With PET-OMat-S (machine-learned potential), we obtain for orthorhombic MgCd2Zn2S5 [Imm2] (+1% biaxial strain in the (001) plane) (remark: without LO-TO splitting) a highest zone-center phonon of 366 cm⁻¹.

With DFT (r2SCAN), we obtain for tetragonal LuScTe [P4/nmm] a density of 8.057 g/cm³, a mean distance to the nearest neighbour of 3.006 Å, a lattice constant a of 4.167 Å, a lattice constant c of 8.249 Å and a mean distance from the Lu site to its 5 nearest neighbours of 3.067 Å.

Calculations on orthorhombic Mo3Co [Cmmm] with EAM (force field) (remark: doubtful: it relaxed to a cell whose proportions differ from the given one's by over 8%) yield a bulk modulus of 202 GPa.

With hybrid DFT (HSE06), we obtain for cubic ScZrSi4 [F-43m] a density of states within about 0.2 eV of the Fermi level of 0.624 states/eV per atom.